Formula & Space group & Case & Functional & D(E) averaged from about 0.4 eV below to about 0.4 eV above E$_{F}$ [states/eV per atom] \\
\hline
HgGeTe & #156 & - & r²SCAN+rVV10 & 0.234 \\
La$_{2}$Pd$_{3}$InGa$_{4}$ & #21 & Al-on-Ga substitution (site 1 of 3), sublattice concentration 1/12 & hybrid DFT (HSE06) & 0.468 \\
W$_{2}$RuPt & #139 & - & hybrid DFT (HSE06) & 0.357 \\
Sr$_{2}$CuO$_{3}$ & #71 & C-on-O substitution (next to 1 Cu), sublattice concentration 1/15 & SOGGA & 0.266 \\